First-principles data

binary-encounter-Bethe (BEB) theory on Hartree-Fock orbitals with an ωB97M-V threshold predicts that gaseous SnMe2(OMe) (name: methoxodimethyltin) (remark: not checked against measurements) has a Maxwellian electron-impact ionization rate coefficient at Te = 2 eV of 5.9e-16 m³/s, a Maxwellian electron-impact ionization rate coefficient at Te = 3 eV of 3.6e-15 m³/s, a Maxwellian electron-impact ionization rate coefficient at Te = 5 eV of 2.1e-14 m³/s and a Maxwellian electron-impact ionization rate coefficient at Te = 10 eV of 1e-13 m³/s.

PBE0-D3(BJ)//ωB97X-D3(BJ) predicts that an intermediate formed when Al(CH3)2Cl undergoes gas-phase ligand exchange with Al(C2H5)3 to yield Al(C2H5)(CH3)2 and Al(C2H5)2Cl (S = 0, new bonds formed and old bonds not yet broken) (remark: not checked against measurements) has an enthalpy change from the free reactants at 298 K of -106.9 kJ mol⁻¹.

r2SCAN gives W solute at the (11-21)[1-100] STGB in hcp Ru (1.19 solute atoms/nm²) (remark: this method missed its lab check) an E_seg at the most stable site (reference: most stable site in bulk Ru, negative = bound) of -0.17 eV.

r2SCAN+rVV10 gives the band of the bend of OH bonded to Mo and Zn (the lower in wavenumber of 2 such; one mode per cell) at the reacting site after the step O-H* + MoO2Cl2 → O-MoO2Cl* + HCl on hydroxyl-covered wurtzite-type ZnO(0001) with 5.6 bridged OH groups per nm² (simulation cell of 1.1 nm²) (remark: not checked against measurements; the slab has an unscreened polarization field; the product may have lower forms) an infrared intensity per cell for polarization perpendicular to the surface of 20 km/mol.

HSE06 on r2SCAN+rVV10 geometries gives the 180° domain wall on (11-20) in wurtzite CdS (the armchair inversion boundary) (remark: not checked against measurements) a DW energy of 109.6 mJ/m² and an Ea for one-step motion of the whole domain wall, per unit area of 95.2 mJ/m².

r2SCAN+rVV10 predicts that the clean Ti-terminated TiN(111) surface with an adsorbed Cu_5 cluster (lowest-energy isomer identified, without surface reaction) (remark: this method missed its lab check; a larger cell may hold a lower, longer shape; the program warned about an electronic state; the slab's magnetism may be an artefact) has an energy to remove one atom from the cluster as an isolated adatom of 0.37 eV.

r2SCAN+rVV10//rev-vdW-DF2 predicts that the reaction TiBr* + H* → Ti* + HBr* on Si-terminated TiSi(210) (axes b < c < a) (remark: the same calculation in rev-vdW-DF2 missed its lab check; no saddle, and the path may rise further) has an energy of the highest point on the proposed path relative to the reactants adsorbed separately of 2.58 eV.

HSE06 ΔSCF on r2SCAN+rVV10 geometries gives a surface O atom (bonded to 2 Zn, and to Al of the adsorbate; 1.5 Å below the adsorbate-free surface's top heavy atom) beside the adsorbed product of the step AlMe2* → AlMe* + Me* (earlier: AlMe3 monomer dissociates at its bond to Me) on pristine am-InGaZnO4 surface (adsorbed at an areal density of 0.86/nm²) (remark: its lab check passed, but had no case like this; one small patch, and a learned potential made the glass; the product may have lower forms) an O 1s core-electron binding energy (CEBE) from the adsorbate-free substrate's vacuum level on a scale anchored to one measured line of 536.36 eV and a XPS chemical shift of O 1s from the substrate component of 0.31 eV.

ωB97M-V//ωB97X-D3(BJ) gives the gas-phase dissociative electron attachment e⁻ + La(SH)3 → La(SH)2⁻ + SH (remark: not checked against measurements; a ground state's spin is unsure) an Eth (thermochemical, 0 K) of 2.83 eV.

r2SCAN predicts that a Ga atom (bonded to 5 O; 3.31 Å from the defect) at interstitial H (charge +1; as a hydroxyl; nearest metals Ga at 2.4 Å, In at 2.6 Å, In at 2.7 Å, In at 2.9 Å and In at 3.0 Å) in amorphous indium gallium zinc oxide with an atomic ratio of In:Ga:Zn = 1:2:1 (remark: not checked against measurements; a learned potential made the glass; without the cell's charged background, about 0.2 eV higher per unit of positive charge; with the core hole its sign may differ) has an initial-state ΔBE(Ga 1s) vs. the Ga mean in the defect-free film of -0.02 eV and a Ga 1s binding energy shift in the initial-state approximation, relative to the same atom without the defect of -0.13 eV.

r2SCAN gives a self-supporting film (orientation (100), thickness 0.8 nm) of Al (aluminium) (#225) (thickness of 4 atomic planes) a density of states at the Fermi level of 0.384 states/(eV atom).

RPBE on r2SCAN geometries gives the deformation stacking fault I2 on the (0001) basal plane of a random hexagonal close-packed Ru0.917Ti0.083 alloy (no solute redistribution) (remark: the same calculation in r2SCAN missed its lab check) a planar fault energy of 447 mJ/m².

HSE06 predicts that P(O) in α-quartz silicon(IV) oxide (total spin moment of 2 μB in the +1 charge state and 1 μB in the 0 charge state) (remark: the spin is unsure) has a (+/0) level relative to the valence band maximum of 2.25 eV and a (+/0) level's depth below the conduction band minimum of 5.58 eV.

PBEsol on r2SCAN geometries gives one impact of a neutral 8 eV He atom on clean (100) surface of tungsten (incident along the normal, on a line that passes 1.36 Å from W at the top and 1.23 Å from W 1.5 Å below the top, slab at 0 K, at the moment of the greatest force on the projectile) (remark: not checked against measurements; one trajectory, not a mean) a system potential energy measured from that of the unperturbed target and the free projectile of 6.00 eV.

DD-RSH-CAM predicts that Y(Zr) in ZrSiO4 (zirconium(IV) silicate) (#141) (remark: a lower state may be missing; a further charge may be stable; this method missed its lab check) has a lowest stable charge state of -1 e.

ωB97M-V//r2SCAN+rVV10 gives a full inhibitor layer of aniline (bound by aniline → C6H6N* + H*, opening a bond of the surface) on amorphous Si3N4 with 4.3 F and 4.3 NH per nm² (1.16 nm² cell, 3.4 molecules per nm²) (remark: r2SCAN+rVV10 missed its lab check on layers' densities and losses; one patch of a glass that a learned potential made; the slab has a lower form; this layer may not form) a mean ΔE_rxn per molecule of -1.32 eV and a ΔEr of re-attaching the weakest-held molecule of -1.01 eV.